Computed values

Within MACE-MPA-0+D3(BJ) (machine-learned potential), a (110)-oriented rock salt zinc oxide surface (space group Fm-3m) (10.7 Å thin film) is found to have a surface energy of 1.84 J/m².

Within AM05, the (010) surface of Pb3Se2Te (space group C2/c) (13.2 Å film) (remark: doubtful: it includes the strain energy of another functional's geometry) is found to have a surface energy of 0.31 J/m².

Within DFT-PBE, a (100)-oriented tetragonal NbNiAl2 surface (space group I-4m2) (5.7 Å thin film) (remark: doubtful: it includes the strain energy of another functional's geometry) is found to have a surface energy of 1.87 J/m².

a (110)-oriented tetragonal RhPt surface (space group P4/mmm) (9.6 Å thin film) was studied in revPBE (remark: doubtful: it includes the strain energy of another functional's geometry), where its surface energy equals 1.87 J/m².

a (11-20)-oriented CuPt-ordered InGaP2 surface (4.0 Å thin film) was studied in rSCAN (remark: doubtful: it includes the strain energy of another functional's geometry), where its surface energy equals 0.58 J/m².

Within AM05, a (10-10)-oriented hexagonal Mg2Sc surface (space group P63/mmc) (11.1 Å thin film) (remark: doubtful: it includes the strain energy of another functional's geometry) is found to have a surface energy of 1.01 J/m².

Within RPBE, a (100)-oriented tetragonal MgTe3 surface (space group P-421m) (7.8 Å thin film) (remark: doubtful: it includes the strain energy of another functional's geometry) is found to have a surface energy of -0.16 J/m².

The (110) surface of ZrTi2N2O (space group I4mm) (8.7 Å film) was studied in DFT-PBEsol, where its surface energy equals 1.23 J/m².